- Bi1 Mg14 Mn1 in No. 187: r²SCAN mean Bader basin volume (Mg) 14.6 Å³, mean Bader basin volume (Mn) 56.1 Å³, mean Bader basin volume (Bi) 51.7 Å³
- ordered Mg0.5Zn0.5Pd2 in No. 12: r²SCAN mean Bader basin volume (Mg) 5.2 Å³, mean Bader basin volume (Pd) 18.0 Å³, mean Bader basin volume (Zn) 11.3 Å³
- Ca1 Pd1 Si1 in No. 14: r²SCAN resistivity times mean free path along worst axis 34.1 ×10⁻¹⁶ Ω m²
- Br1 F1 Te1 Tl4 in No. 11: r2SCAN+rVV10 mean Bader charge (Tl) 0.57 e, mean Bader charge (Te) -0.78 e, mean Bader charge (Br) -0.70 e, mean Bader charge (F) -0.79 e